Q: What does HSE06 ΔSCF give for a Si atom (bonded to 1 Cl at 2.06 Å and 3 Si at 2.32 to 2.41 Å; bonded to the added Cl; 0.8 Å into the Si from the interface) at a Si dangling bond (backed by three Si, a model of the Pb1 centre) with added Cl (charge 0; at the interface) in a stack of SiO$_2$/Si(001) stack (remark: atoms' shifts narrowly missed their lab check; one small model of the interface; the frozen core made Si's shifts 12% too large in test molecules)?
A: The Si 2p core-level shift relative to the mean binding energy inside defect-free Si is 0.92 eV.

Task: estimate the PBEsol ΔSCF on r²SCAN geometries result for Ge on Si's site next to interstitial N in diamond cubic Si (Fd-3m) (charge +1, atom: Si with 1 N at 1.78 Å, 2 Si at 2.33 Å and 1 Ge at 2.53 Å, 1.8 Å from the defect) (remark: such values missed their lab check; one k-point can split like atoms by about 0.3 eV; the frozen core may make Si's shifts 10 to 20% too large).
Answer: Si 2p core-level binding energy shift from the defect-free crystal 1.06 eV